Calculated properties

[GGA-PBEsol] YZrAl4 in F-43m: DOS near EF (about ±0.2 eV) = 0.371 states/eV per atom
[optB86b-vdW] AlLaSn in P4/nmm: DOS near EF (about ±0.2 eV) = 0.671 states/eV per atom
[PBEsol+SOC] FeNi2Te4 in C2/m, +3% biaxial strain in the (001) plane, other dimensions held: DOS near EF (about ±0.2 eV) = 0.937 states/eV per atom, maximum local spin moment = 2.097 Bohr magnetons, largest magnitude of the atomic orbital moment μL = 0.151 Bohr magnetons
[HSE] Co4Pt in Immm, on the lattice of Co4Ni: DOS near EF (about ±0.2 eV) = 0.337 states/eV per atom, spin polarization around the Fermi energy = -35.31 %, maximum local spin moment = 2.203 Bohr magnetons
[GGA-PBEsol] Ru2Co in P63/mmc, on the lattice of Fe2Co: DOS near EF (about ±0.2 eV) = 1.374 states/eV per atom, spin polarization around the Fermi energy = 8.52 %, maximum local spin moment = 0.470 Bohr magnetons
[r2SCAN+SOC] CuAsS in P-3m1, -2.4% biaxial strain in the (10-10) plane: DOS near EF (about ±0.2 eV) = 0.238 states/eV per atom, elastic strain energy = 7.884 meV per atom, ⟨σ∥⟩ (tension positive) = -2.888 GPa
[GGA-PBEsol] Zr2Ni2Ga in Cmmm, on the lattice of Ti2Ni2Ga: DOS near EF (about ±0.2 eV) = 0.674 states/eV per atom, direction-averaged Drude plasma frequency = 4.365 eV, product of resistivity and electron mean free path, averaged over directions = 10.98 10⁻¹⁶ Ω m²
[GGA-PBEsol] Nb3Ru2Mo2 in R-3m: DOS near EF (about ±0.2 eV) = 0.949 states/eV per atom, isotropic shear modulus μ (Hill approximation) = 99.01 GPa, Hill-averaged Young's modulus = 262.1 GPa, single-crystal elastic constant C11 = 381.0 GPa, single-crystal elastic constant C12 = 187.6 GPa, single-crystal elastic constant C13 = 181.4 GPa